Simulation summary

Compound, Space group, Method, Remark, Energy of mixing from MgCdTe2 and HgCdTe2 in the I-42d structure [meV/atom]
MgHgCd2Te4, "I-4, No. 82", r2SCAN, doubtful: it includes the strain energy of another functional's geometry, 3.438